DFT results

polar dissociation of an isolated SbO(OH) molecule to Sb(OH)⁺ and O⁻ by electron impact; ωB97M-V//ωB97X-D3(BJ) (remark: not checked against measurements); thermodynamic threshold energy at 0 K 11.17 eV